Calculated properties

free-standing HfO2 slab (parent phase: tetragonal P42/nmc, orientation: (112), cation layers: 7), indices based on a 3.6 × 3.6 × 5.2 Å unit cell, bare surfaces by HSE06 on r2SCAN+rVV10 geometries (remark: not checked against measurements; the film left that phase as it relaxed, and what it became depends on the search) → surface excess energy per unit area relative to the parent crystal, averaged over both sides 1.513 J/m², ΔE vs. bulk monoclinic (P21/c) 645.3 meV per cation, absolute difference in E_vac between the top and bottom surfaces 0.19 eV